DFT-r2SCAN gives K2NaScO3(101) (space group Cmme) an ionisation energy of 3.35 eV.